Calculated properties

With rev-vdW-DF2, we obtain for CH3C(C)CH2 adsorbed on Ir(111) a d$_{min}$(C–Ir), adsorbate C to surface Ir of 1.99 Å, a max. C-C bond length (adsorbate) of 1.51 Å and an adsorbate C–H bond length of 1.10 Å. With rev-vdW-DF2, we obtain for CH3CCHCCH2 adsorbed on Al/Ir-terminated IrAl(110) a d$_{min}$(C–Ir), adsorbate C to surface Ir of 2.06 Å, a d$_{min}$(C–Al), adsorbate C to surface Al of 2.26 Å and a max. C-C bond length (adsorbate) of 1.51 Å.